DFT results

At the WC level, Mo2Rh3 (space group P-3m1) (at 15 GPa) shows a density of states within about 0.2 eV of the Fermi energy of 1.237 states/eV per atom.
At the PBE+D3(BJ) level, a sheet of V4Se3S3Te2 shows a net magnetization of 0.24 μ_B/atom.